Calculated properties

| compound | space group | method | enthalpy of formation [eV atom⁻¹] |
|---|---|---|---|
| orthorhombic La2PdH4O2 | Cmce | r2SCAN | -1.71 |
| monoclinic CsRbPa2Se6 | P2_1/m | r2SCAN | -1.61 |